Simulation summary

Q: What does DFT-r2SCAN give for Sc2SnN3 in Immm (remark: without LO-TO splitting)?
A: The highest-frequency Γ mode without LO–TO splitting is 521 1/cm.